Calculated properties

Task: estimate the HSE06-D3(BJ)//r2SCAN+rVV10 result for the etch step (*Si)2(*SiH)Si(NH2) + HF(g) + H2O(g) → (*Si)(*SiH)SiF(NH2) + *SiH + H2O(g) (HF breaking the Si-Si back bond, with H2O as the proton's relay) on NH2/H-terminated Si(100)-(2×1) (one of each per dimer, all NH2 on one side of the row) (1.18 nm² slab model) (remark: r2SCAN+rVV10 missed its lab check on barriers).
Answer: activation energy from the adsorbed state 2.26 eV, transition-state energy relative to the separated reactants 1.02 eV and reverse barrier from the adsorbed products 1.90 eV

Q: What does ωB97M-V//r2SCAN+rVV10 give for the reaction OH* + Hhfac → hfac* + H2O (Hhfac = hexafluoroacetylacetone (enol)) on amorphous SiO2 with 4.1 OH per nm² (1.45 nm² cell) (remark: r2SCAN+rVV10 missed its lab check on barriers; one patch of a glass that a learned potential made; the slab has a lower form)?
A: The activation barrier from the adsorbed state is 1.27 eV and the transition-state energy relative to the separated reactants is 0.36 eV.